First-principles data

SnIn2Se (I-42d) by PBEsol -> bulk modulus B_0 40 GPa
Al2CuV (P4/mmm) by PBEsol -> bulk modulus B_0 145 GPa
ordered In0.25Al0.75P0.5Sb0.5 (C2) by PBEsol -> bulk modulus B_0 65 GPa
In6AlAs6Bi (R3m) by PBEsol -> bulk modulus B_0 53 GPa
ordered TaW1.5Mo0.5 (Amm2) by PBEsol -> bulk modulus B_0 277 GPa
CdSrO2 (Pnma) by SevenNet-0 (machine-learned potential) -> bulk modulus B_0 90 GPa
ordered PbSi0.5Ge1.5 (Cm) by HSE06 -> bulk modulus B_0 52 GPa
Cd3PbSe2Te2 (Cm) by PET-OMAD-S (machine-learned potential) -> bulk modulus B_0 31 GPa
RhRbS2 (R-3m) by PBEsol -> bulk modulus B_0 71 GPa
Al2Ag2S3O (Pc) by MACE-MPA-0 (machine-learned potential) -> bulk modulus B_0 41 GPa
CaPtAl2 (R3m) by PBEsol -> bulk modulus B_0 70 GPa
ordered In1.5Ga1.5As2Bi (P3m1) by PET-MAD-S 1.6 (machine-learned potential) -> bulk modulus B_0 50 GPa